CuScIn2Cl6 in Fm-3m; r²SCAN; mean atomic volume: 24.8 Å3/atom
magnesium platinum zinc germanide (Mg3Pt3ZnGe3) in #156; r²SCAN; mean atomic volume: 17.4 Å3/atom